Calculated properties

Crystal & Space group & System & Theory & Remark & Result \\
\hline
CrZr$_{3}$Se$_{8}$ & R$\bar{3}$m, #166 & - & r2SCAN+rVV10 & - & volume 24.9 Å³ per atom \\
Zn$_{2}$Sc$_{2}$O$_{5}$(11$\bar{2}$0) slab & R3m, #160 & outermost layer Zn$_{2}$Sc$_{2}$O$_{5}$, subsurface Zn$_{2}$Sc$_{2}$O$_{5}$, from the bulk band edges & hybrid DFT (HSE06) & - & ionization potential 6.11 eV \\
Na$_{2}$SiO$_{2}$(OH)$_{2}$·4H$_{2}$O & P$\bar{1}$, #2 & oxygen vacancy & hybrid DFT (HSE06) & further charges may be stable & transition level above valence band (+2/0) 2.27 eV; transition level below conduction band (+2/0) 4.14 eV \\
ordered Ba$_{0.75}$Sr$_{0.25}$S(111) slab & P4/mmm, #123 & outermost layer BaS, subsurface BaS and SrS, from the bulk band edges & r2SCAN+rVV10 & - & electron affinity 2.12 eV \\